DFT results

H_i near the a-ZrO2/a-Al2O3 interface, amorphous Al2O3 layer, 0.3 Å away from interface 2, bonded to 1 oxygen when the charge is +1 and to 2 zirconium when it is -1 by HISS (remark: one site in one model; a metastable level in HSE06; the H stays a proton, with its electrons on the stack's own atoms; the same calculation in HSE06 missed its lab check) => transition level above valence band of amorphous ZrO2 (0/-1) 2.92 eV
an O vacancy near the interface of amorphous ZrO2 on amorphous SiO2, 0.3 Å into the amorphous ZrO2 from interface 1 by HSE06 hybrid DFT (remark: one site in one model; a metastable level; this method missed its lab check) => transition level above valence band of amorphous ZrO2 (+1/0) 2.47 eV